DFT results

PBEsol predicts that Cu7 Ir1 [P4/mmm] (uniaxial strain ∥ [110]: +1.5%, transverse dimensions constant) has a DOS near EF (about ±0.2 eV) of 0.477 states/eV per atom, a strain energy per atom of 2.207 meV/atom and a uniaxial stress (tension positive) of 4.110 GPa.
PET-OMat-S (machine-learned potential) predicts that Ge9 Si1 [Imm2] has an atomic volume of 23.5 A^3/atom.
PBEsol gives As1 Ca1 Fe2 P1 [I4mm] (uniaxially strained by -1% along [100]) an atomic volume of 14.9 A^3/atom.
HSE06@PBE predicts that S1 Se1 Zn2 [Pmn2_1] has a calculated lowest direct band-gap energy E_dir of 2.631 eV.
r2SCAN predicts that O4 Si1 Sn1 [I4_1md] (remark: doubtful: it includes the strain energy of another functional's geometry) has a ΔEf of -2.27 eV per atom.
rSCAN predicts that LaRhGa3 [I4mm] has a DOS near EF (about ±0.2 eV) of 0.565 states/eV per atom.
SevenNet-0 (machine-learned potential) gives GeBiSbTe4 [I-4m2] an atomic volume of 33.4 A^3/atom.
LDA predicts that InNbS4 [P-6m2] (+1.6% biaxial strain in the (0001) plane) has a DOS near EF (about ±0.2 eV) of 1.100 states/eV per atom.